DFT results

* WO₃ with an amorphous structure, reaction W-O + H2 → W-H + H-O of one molecule with one W-O bond, at one 1.7 Å bond picked for a low product, with the attacked W bonded to 4 O, and the leaving O to 1 W, at the transition state: r2SCAN+rVV10 (remark: a learned potential made the glass; its cells are open ones, with large voids; reducing the cations instead may be far more favourable; the attacked bond doesn't fully break) Bader charge of the attacked W 2.88 e, Bader charge of the leaving O -0.96 e, Bader charge of the molecule's attacking H -0.36 e, Bader charge of the transferred H 0.47 e